According to BEEF-vdW, O substituting for N in UN2 (space group Fm-3m) (1 in 32) (remark: doubtful: the moment doesn't fit the electron count, so bands are partly filled on this k-mesh) has a net spin magnetization integrated over the cell of 0.810 μ_B and a highest spin magnetic moment among all atomic sites of 0.071 μ_B.

According to r2SCAN-L, neutral V_Sc (18-fold site) in Sc2Ni12P7 (space group P-6) (42-atom supercell) has an average DOS within approximately ±0.4 eV of the Fermi level of 0.564 states/eV per atom.